Simulation summary

Formula & Symmetry & Theory & Result \\
\hline
AuPdZn & Cm & r2SCAN & unscreened plasma frequency 6.49 eV; √⟨v_F²⟩ 10.9 ×10⁵ m/s; figure of merit ρ0λ 13.0 ×10⁻¹⁶ Ω m²; lowest Drude plasma frequency 4.56 eV; largest principal value of ωp 8.16 eV; ρ0λ along the best axis 8.53 ×10⁻¹⁶ Ω m² \\
F6LaNp & Imm2 & r2SCAN & NN La–F separation 2.35 Å; NN Np–F separation 2.39 Å \\
Al5Co2Zr4 & P2/m & r2SCAN & largest magnetic moment from the spin density integrated over an atomic sphere 0.98 Bohr magnetons \\
RuTi2Zr & Immm & r2SCAN & unsigned quadrupole coupling constant (QCC) of Ti 14.1 MHz; max. NQR freq. (Ti) 3.00 MHz; electric field gradient Vzz at Ru 2.09 ×10²¹ V/m²; asymmetry parameter η of the Ru EFG tensor 0.30; unsigned quadrupole coupling constant (QCC) of Ru 23.2 MHz; max. NQR freq. (Ru) 6.85 MHz \\